DFT results

NiAl (I41/amd), neutral Al vacancy, 36-atom cell, Ni-rich by r²SCAN => formation enthalpy 1.22 eV
Al2Nb2Ti3C3 (#160), neutral C monovacancy (site 1 of 3), 40-atom cell, from the pure elements by r²SCAN => formation enthalpy 2.62 eV
Zr3Te2 (#139), neutral Zr monovacancy (13-fold site), 25-atom cell, Zr-rich by PET-MAD-S 1.6 (machine-learned potential) (remark: doubtful: it includes the strain energy of another functional's geometry) => formation enthalpy 2.31 eV
Ga2Al2P3Sb (Amm2), neutral P vacancy (site 2 of 2), 32-atom cell, from the pure elements by PET-OMat-S (machine-learned potential) => formation enthalpy 3.47 eV